Computed values

Q: What does r²SCAN+rVV10 give for As2TeSe2 (P21/c)?
A: The theoretical density is 5.23 g/cc, the energy above the convex hull of competing phases is -2 meV/atom and the cohesive energy per atom is 2.90 eV per atom.

Q: What does r²SCAN+rVV10 give for NiV2S4 (#164)?
A: The theoretical density is 4.60 g/cc, the energy above the convex hull of competing phases is 133 meV/atom, the cohesive energy per atom is 4.79 eV per atom and the N(E_F) is 0.37 per eV per atom.

Q: What does r²SCAN give for UIr (#63)?
A: The theoretical density is 16.85 g/cc, the energy above the convex hull of competing phases is -98 meV/atom, the cohesive energy per atom is 6.97 eV per atom and the N(E_F) is 1.46 per eV per atom.

Q: What does r²SCAN give for Y2Sc3Rh2 (#12)?
A: The theoretical density is 5.35 g/cc, the energy above the convex hull of competing phases is 27 meV/atom, the cohesive energy per atom is 5.06 eV per atom and the N(E_F) is 0.97 per eV per atom.

Task: estimate the r²SCAN+rVV10 result for ordered Mg0.2Cd0.8Se (#82).
Answer: theoretical density 5.17 g/cc, energy above the convex hull of competing phases 6 meV/atom and cohesive energy per atom 2.93 eV per atom

Task: estimate the optB86b-vdW result for Pb2Bi2Po2S3 (#164).
Answer: theoretical density 8.28 g/cc and energy above the convex hull of competing phases 1 meV/atom

Task: estimate the r²SCAN+rVV10 result for CdAl2Sb2Te (#156).
Answer: theoretical density 4.84 g/cc, energy above the convex hull of competing phases 14 meV/atom and cohesive energy per atom 3.12 eV per atom

Q: What does r²SCAN+rVV10 give for Nb3Au (#223)?
A: The theoretical density is 11.22 g/cc, the energy above the convex hull of competing phases is 4 meV/atom, the cohesive energy per atom is 6.16 eV per atom and the N(E_F) is 1.42 per eV per atom.

Task: estimate the GGA-PBEsol result for Zr5Sn3O (#193).
Answer: theoretical density 7.95 g/cc, energy above the convex hull of competing phases -3 meV/atom and N(E_F) 0.52 per eV per atom

Q: What does r²SCAN+rVV10 give for Sc2OsSi (#123) (nonmagnetic calculation)?
A: The theoretical density is 7.61 g/cc, the cohesive energy per atom is 6.02 eV per atom and the N(E_F) is 0.224 per eV per atom.

Task: estimate the r²SCAN+rVV10 result for Ba2CaMgAl2F14 (C2/c).
Answer: theoretical density 4.33 g/cc, energy above the convex hull of competing phases -11 meV/atom and cohesive energy per atom 5.54 eV per atom
In experiments on it, the density is 4.18 g/cm³ (usovite, measured specific gravity).

Q: What does r²SCAN give for CaPdPb (#62)?
A: The theoretical density is 8.22 g/cc, the energy above the convex hull of competing phases is -43 meV/atom, the cohesive energy per atom is 3.70 eV per atom and the N(E_F) is 0.42 per eV per atom.